First-principles data

formula, space group, case, method, remark, surface energy [J m⁻²]
LaCoGeN, P4/nmm, "(100) surface, 3.8 Å film", GGA-PBEsol, -, 1.37
TiNb, P4/nmm, "(110) surface, 9.2 Å film", r²SCAN, -, 2.03
V₃W₃N₄, P4mm, "(110) surface, 4.1 Å film", r²SCAN, -, 1.60
Nb₄AlC₂As, P6̄m2, "(112̄0) surface, 8.0 Å film", SevenNet-0 (machine-learned potential), -, 2.03
WCrB, Pnma, "(100) surface, 8.8 Å film", r²SCAN, -, 3.53
Zr₄TiIn₃, I4/mmm, "(100) surface, 8.7 Å film", GGA-PBEsol, -, 1.56
kotulskite (PdTe), -, "(101̄0) surface, 10.8 Å film", r²SCAN, -, 0.45
ScIrCoGa, F-43m, "(110) surface, 10.7 Å film", GGA-PBEsol, -, 1.94
Ag₄Cu, C2/c, "(001) surface, 4.6 Å film", LDA, doubtful: it includes the strain energy of another functional's geometry, 1.42
Ag₅Se, P6̄2m, "(101̄0) surface, 17.5 Å film", AM05, doubtful: it includes the strain energy of another functional's geometry, 1.01
PtPd5, C2/m, "(010) surface, 8.2 Å film", GGA-PBEsol, -, 1.99
HfPdCu, I4mm, "(110) surface, 9.5 Å film", r2SCAN+SOC, doubtful: it includes the strain energy of another functional's geometry, 1.72
VAu3, P4/nmm, "(100) surface, 7.8 Å film", r2SCAN+SOC, doubtful: it includes the strain energy of another functional's geometry, 1.34
Ti₄Rh₅Al, P4/mmm, "(101) surface, 11.5 Å film", N12, doubtful: it includes the strain energy of another functional's geometry, 2.44
HfZrCTe, P3̄m1, "(112̄0) surface, 8.7 Å film", r²SCAN, -, 1.64
SrCaNiZn, R3m, "(112̄0) surface, 6.3 Å film", r²SCAN, -, 0.76
Rb2TeO2F4, I4/m, "(101) surface, 10.2 Å film", HSE, -, 0.10
PtHg, P4/mmm, "(110) surface, 4.2 Å film", SG4, doubtful: it includes the strain energy of another functional's geometry, 1.14
Ga₆Sn, P4/nbm, "(101) surface, 9.4 Å film", r²SCAN, -, 0.48
Pd₄NiIn₅, P4/mmm, "(101) surface, 12.6 Å film", r²SCAN, -, 1.27
InAl₂, P3̄m1, "(112̄0) surface, 4.5 Å film", r²SCAN, -, 0.63
In₃Se₂S₂, C2/m, "(001) surface, 19.9 Å film", MS-B86bl, doubtful: it includes the strain energy of another functional's geometry, 0.12
Nb3Pd2, I4/mmm, "(101) surface, 5.5 Å film", SevenNet-l3i5 (machine-learned potential), -, 1.73
Ag₂Al, C2/c, "(001) surface, 6.9 Å film", r²SCAN, -, 0.90
TiV₅, Cmmm, "(100) surface, 6.4 Å film", r2SCAN+D3(BJ), -, 3.00
ZrNb₃Al₂C₂, P3m1, "(112̄0) surface, 7.8 Å film", optB88-vdW, doubtful: it includes the strain energy of another functional's geometry, 2.63
Co₃Cu₂, R3̄m, "(101̄1) surface, 6.4 Å film", r²SCAN, -, 2.29
L21 ZrCu₂In, -, "(110) surface, 9.0 Å film", vdW-DF-cx, doubtful: it includes the strain energy of another functional's geometry, 1.94
CuClI, P-1, "(010) surface, 11.7 Å film", r²SCAN, doubtful: it includes the strain energy of another functional's geometry, 0.34
TaCu₅, P4/mmm, "(110) surface, 7.7 Å film", PET-OMat-S (machine-learned potential), -, 1.74
Pt3Al2, P63/mmc, "(0001) surface, 6.5 Å film", GGA-PBEsol, -, 1.24
Rb₂AgCl₇, C2/m, "(010) surface, 10.3 Å film", r²SCAN, -, 0.15